Computed values

crystal	space group	case	theory	remark	result	expt.
rubidium chloride (RbCl)	Fm-3m	fixed KCl cell	r²SCAN	-	calculated energy band gap 6.0 eV	unstrained RbCl (NaCl type, Fm-3m): band gap 8.2 eV
LiRhGa2	Fm-3m	-	MS2	-	DOS within ~0.2 eV of EF 0.367 states/eV per atom; mean Fermi velocity ⟨vF⟩ 8.601 10⁵ m/s	-
TaRu6N7	R-3	-	PBEsol	-	V/N 10 Å3/atom	-
half-Heusler ScAuSn	-	uniaxially strained by -1.5% along [001]	r²SCAN	without LO-TO splitting	highest optical phonon frequency at Γ 214 1/cm	-